First-principles data

Formula  Case  Method  Remark  Result
the reaction Mo(cyclo[CCHCHCHCH])(CO)2(NO)* → Mo(CO)2(NO)* + cyclo[CCHCHCHCH]* on Mo(111)  -  harmonic transition-state theory on r2SCAN+rVV10//rev-vdW-DF2  the same calculation in rev-vdW-DF2 missed its lab check on barriers; the barrier may be far too high, as the path may not begin at the reactant's lowest pose; no saddle was found on the path  log10 of the forward rate constant in s⁻¹ at 200 °C 10.6; log10 of the forward rate constant in s⁻¹ at 300 °C 11.4; log10 of the forward rate constant in s⁻¹ at 400 °C 12.0; log10(k_rev/s⁻¹) at 300 °C, per site at unit coverages 2.5
the reaction Ru(C2H5)Cp(CO)2* + H* → RuCp(CO)2* + C2H6* on Ru(0001) precovered with 10.1 H per nm²  1.59 nm² cell  harmonic transition-state theory on r2SCAN+rVV10//rev-vdW-DF2  the same calculation in rev-vdW-DF2 missed its lab check on clean surfaces' barriers; the barrier may be too high, as the path starts above the reactants' lowest state; the search may have missed a lower arrangement of the layer; may be too fast, as any rise to the separated fragments isn't counted  log₁₀(k_1/s⁻¹), forward step, per site with θ = 1 for each adsorbed reactant, T = 200 °C 0.6; log₁₀(k_1/s⁻¹), forward step, per site with θ = 1 for each adsorbed reactant, T = 300 °C 2.8; log₁₀(k_1/s⁻¹), forward step, per site with θ = 1 for each adsorbed reactant, T = 400 °C 4.4